Formula; System; Functional; Conduction band minimum below the vacuum level [eV]
molybdenum diselenide (MoSe2); two-dimensional crystal, at the lattice parameters of MoS2; HSE06; 3.62